DFT results

| crystal | space group | method | remark | result |
|---|---|---|---|---|
| Rb2NiCl5 | I4mm, tetragonal | vdW-DF2 | - | directionally averaged hole effective mass (harmonic mean) 1.984 m_e; largest single-site spin moment (m_max) 0.655 μ_B |
| Bi3SbS2Se4 | Pm | HSE06+D3(BJ) | - | directionally averaged hole effective mass (harmonic mean) 0.142 m_e; enthalpy of mixing ΔH_mix from the R-3m end members Bi2SSe2 and Sb2SSe2 0.592 meV atom⁻¹ |
| Zn6Cd2SeTe7 | Pmm2, orthorhombic | PBEsol | - | directionally averaged hole effective mass (harmonic mean) 0.171 m_e; median energy of optical transitions 4.281 eV; enthalpy of mixing ΔH_mix from the Pmm2 end members Zn8SeTe7 and Cd8SeTe7 22.61 meV atom⁻¹ |
| Cd2Zn2Hg2S5Te | P1, triclinic | LDA | - | directionally averaged hole effective mass (harmonic mean) 0.196 m_e |
| NaSr2O6At | Fm-3m | PBEsol | doubtful | directionally averaged hole effective mass (harmonic mean) 1.346 m_e |
| Bi2Sb4SeTe8 | Cm, monoclinic | r²SCAN+D3(BJ) | - | directionally averaged hole effective mass (harmonic mean) 0.166 m_e |
| YSeF | P4/nmm | PBEsol | - | directionally averaged hole effective mass (harmonic mean) 0.414 m_e; G_Hill 54.48 GPa; Young's modulus E in the Hill approximation 138.6 GPa; second-order elastic constant C11 167.3 GPa; second-order elastic constant C12 72.34 GPa |
| Cd4As7P | P1, triclinic | mTASK | doubtful | directionally averaged hole effective mass (harmonic mean) 0.610 m_e |